First-principles data

With PET-OMAD-S (machine-learned potential), we obtain for MoCuZn₂ [P4/mmm] a bulk elastic modulus of 158 GPa. Calculations on Cd₃Mg₃S₄Se₂ [P3m1] with DFT (PBEsol) yield a low-frequency dielectric constant of 8.2.